Calculated properties

| crystal | space group | case | functional | remark | result |
|---|---|---|---|---|---|
| perovskite rubidium calcium hydride | - | +0.8% equibiaxial strain in (001) | TPSS | doubtful | direction-averaged hole mass m_h (harmonic mean) 1.752 m_e |
| tetragonal Ga7N2P5 | I-4m2, #119 | - | r²SCAN | - | ΔE_f -0.39 eV per atom |
| orthorhombic WMoC | Pca21, #29 | uniaxially strained by +1.6% along [001] | MACE-MPA-0 (machine-learned potential) | - | average volume per atom 12.6 Å³/atom |
| monoclinic Cu2CdSiTe3S | Pc, #7 | - | HSE06 | - | calculated bandgap energy 1.36 eV |
| orthorhombic tungsten diarsenide | Cmc21, #36 | under uniaxial strain of -1.5% in the [001] direction, other dimensions fixed | GGA-PBEsol | - | density of states N(E) averaged over approximately E_F ± 0.2 eV 0.210 states/eV per atom; energy difference ΔE with respect to the unstrained lattice 3.226 meV per atom; uniaxial normal stress (compression negative) -4.091 GPa |
| hexagonal scandium monotelluride | P63/mmc, #194 | - | HSE06 | doubtful: it includes the strain energy of another functional's geometry | ΔE_f -1.30 eV per atom |
| ScPt2Ga | Cmcm | - | HSE03 | - | density of states N(E) averaged over approximately E_F ± 0.2 eV 0.356 states/eV per atom |
| SrHfSe3 | I4/mcm | - | LDA | - | calculated bandgap energy 0.48 eV |
| monoclinic CoPtIr2Ge2Si6 | Pm, #6 | -2% equibiaxial strain in (001) | HSE06 | - | calculated bandgap energy 0.00 eV |
| CdTiCl6 | R-3 | - | PET-OMat-S (machine-learned potential) | - | ΔE_f -1.51 eV per atom |
| cubic HfPdNiGa | F-43m, #216 | - | GGA-PBEsol | - | B_0 176 GPa |
| rhombohedral ordered Al2Si1.5Ge0.5O7 | R-3m, #166 | - | HSE06 | - | ΔE_f -2.61 eV per atom |
| orthorhombic U2TlSe6 | Immm, #71 | +3.6% equibiaxial strain in (001) | LDA | doubtful: the k-mesh, or the interpolation on it, may be too coarse | net magnetization 0.39 μB per atom |
| rhombohedral CuZn7 | R-3m, #166 | - | SevenNet-0 (machine-learned potential) | - | average volume per atom 14.3 Å³/atom |
| tetragonal tantalum dioxide | I41/a, #88 | sheared by +4.5% between the [110] and [001] axes | GGA-PBEsol | without LO-TO splitting | highest Γ-point phonon frequency 767 cm^-1 |
| monoclinic Al2ZnSnN4 | Pm, #6 | at the lattice parameters of Sc2ZnSnN4 | HSE06 | - | calculated bandgap energy 1.68 eV |